DFT results

α-cristobalite SiO2(101) surface with 4.9 single silanol groups/nm², reaction O-H* + BMe3 → O-BMe2* + CH4 (first ligand exchange), cell area 1.63 nm²; r²SCAN+rVV10; TS bond length of the new H-C bond: 1.39 Å; TS bond length of the new B-O bond: 1.74 Å; saddle-point distance R(O···H) of the bond broken in the reaction: 1.22 Å; saddle-point distance R(B···C) of the bond broken in the reaction: 1.76 Å; lower limit of the transition-state imaginary vibrational frequency: 1164 1/cm